r²SCAN predicts that Al$_5$As$_4$GaSb$_2$ in Cm has an energy relative to the composition-weighted average of Al$_3$As$_2$Sb and Ga$_3$As$_2$Sb in their Imm2 forms of -2.843 meV atom⁻¹.